Computed values

According to GGA-PBE, cubic SrSnO3 [Pm-3m] (remark: without LO-TO splitting) has an ω_max(Γ) of 626 cm^-1.
At the r²SCAN level, Ni3In2VO8 [R-3m] shows a highest spin magnetic moment among all atomic sites of 1.650 Bohr magnetons.
According to GGA-PBE, triiron silicide [Pm-3m] has a density of states N(E) averaged over approximately E_F ± 0.2 eV of 0.737 states/eV per atom, an avg. Fermi velocity v_F of 2.426 10⁵ m/s, a spin polarisation of the electronic states near the Fermi level of -62.04 % and a highest spin magnetic moment among all atomic sites of 2.113 Bohr magnetons. In the lab, Fe3Si (Cu2MnAl type, Fm-3m) shows an ordered moment of 2.15 μB (for Fe, Fe II site).
At the PBE+D3(BJ) level, TaWSe4 [P-6m2] (under uniaxial strain of +0.75% in the [11-20] direction) shows a density of states N(E) averaged over approximately E_F ± 0.2 eV of 0.418 states/eV per atom, a strain energy per atom of 0.500 meV per atom and a tension-positive uniaxial stress of 1.173 GPa.
At the DFT-LDA level, Sn2Si2CGe3 [R3m] shows a mean atomic volume of 20.9 Å³ per atom.
At the PBE0@PBE level, AlGaPAs [Fmm2] shows a theoretical E_gap of 2.49 eV.
According to GGA-PBE, a sheet of WS2 has a theoretical E_g (direct) of 1.814 eV.
At the r²SCAN level, ordered Zr0.5Hf0.5N [P4/mmm] (with the lattice vectors of ZrTiN2) shows a density of states N(E) averaged over approximately E_F ± 0.2 eV of 0.272 states/eV per atom and an avg. Fermi velocity v_F of 11.15 10⁵ m/s.
At the GGA-PBEsol level, Fe3Co2Ni [P4/mmm] shows a mean atomic volume of 11.1 Å³ per atom.
According to GGA-PBE, cubic diamond (carbon) (under biaxial strain of +1% in the (110) plane) (remark: without LO-TO splitting) has an ω_max(Γ) of 1287 cm^-1. Experimentally, unstrained C (diamond, Fd-3m) has a highest zone-centre phonon of 1332 cm⁻¹ (single crystal, Raman).
At the PBE+D3(BJ) level, Pt3SSe4Te [Cm] shows a ΔE_f of -0.10 eV per atom.
According to GGA-PBE, Ti2YScO6 [P3m1] has a ΔE_f of -3.06 eV per atom.